Computed values

When interstitial Co in monoclinic HfO2 (space group P21/c) (in its lowest form at each charge) is calculated with DD-r2SCAN (remark: the supercell may bias an open shell's anisotropy; not checked against measurements), the rate of change of the formation energy with equibiaxial tensile strain in (001), charge +2, Fermi level at the top of the valence band is -98 meV/% and the ∂E_form/∂ε for [100] uniaxial loading with free lateral relaxation, tensile strain positive, charge +2, Fermi energy at the VBM is -13 meV/%.